alpha-Al$_{2}$O$_{3}$, interstitial tantalum, charge +1, spin 1, about S6 symmetry, nucleus: Ta with 6 O at 2.15 Å and 2 Al at 2.30 Å, part of the defect and with the most spin / HSE06 (remark: transition-metal guests' couplings missed their lab check; the orbital term is left out, and may be large; the isotropic part lacks core polarization; in a test radical the isotropic part was over 25% off the all-electron value) / ¹⁸¹Ta anisotropic hyperfine parameter b (A∥ = a + 2b): -16.0 MHz
Rh (space group Fm-3m), freestanding 3.08 nm thick membrane with (111) surface orientation, made, 14 atomic planes, ordered array of 8 O adatoms per nm² on the upper surface, at 300 K, current flow in the [10-1] direction / r2SCAN (remark: not checked against measurements; for the clean film: magnetic here, unlike the bulk, perhaps spuriously; for the clean film: functionals differ widely on its moments) / fraction of the adsorbate-free film's ballistic conductance along the same lattice direction: 0.843
GaSb (space group F-43m), under equibiaxial tensile strain in the (110) plane, relaxed along the normal / PBEsol / mean in-plane Cauchy stress at a biaxial strain of 12%: 8.03 GPa / mean in-plane Cauchy stress at a biaxial strain of 14%: 8.40 GPa / mean in-plane Cauchy stress at a biaxial strain of 16%: 8.23 GPa
Al(CH$_{3}$)$_{2}$Cl adsorbed on Al-terminated RuAl(100) with 3.1 Cp groups per nm² adsorbed beforehand, cell cross-section 1.61 nm^2 / optB88-vdW//rev-vdW-DF2 (remark: the same calculation in rev-vdW-DF2 missed its lab check on clean surfaces) / adsorption energy, with more negative values meaning stronger binding: -0.99 eV